{"compound": "(0001) face of wurtzite-structure ZnO after hydroxylation, carrying 5.6 OH bridges per nm²", "system": "F atom (bonded to Zn of the surface; accepting 2 H bonds from O) of reacted HF (split into F (on Zn) and H (on O)), θ = 0.92 nm⁻²", "method": "r2SCAN+rVV10", "remark": "the slab has an unscreened polarization field; other products may be lower", "adsorbate–substrate bond distance d(F–Zn) [Å]": 1.93, "shortest H-bond length H···A (accepted from O) [Å]": 1.57, "vertical distance above the highest heavy atom of the adsorbate-free surface [Å]": 0.6}
{"compound": "the reaction RuO(MeCp)* → RuO* + (MeCp)* on Ru(0001)", "method": "rev-vdW-DF2", "remark": "DFT didn't follow the whole path", "TS Ru···C distance (bond cleavage) [Å]": 2.85, "imaginary frequency of the transition state (magnitude, rigid slab) [cm⁻¹]": 78, "Q_ads^TS (Bader, net) [e]": -1.07, "ZPE(TS) − ZPE(reactant state) [eV]": -0.12}